Simulation summary

Ag2MgC2O6 in P-1 / DFT (PBEsol) / lattice constant a: 4.952 Å / lattice constant b: 4.952 Å / lattice constant c: 6.329 Å / density: 4.986 g/cm³ / mean distance to the nearest neighbour: 1.559 Å / mean distance from Ag to its 3 nearest neighbours: 2.360 Å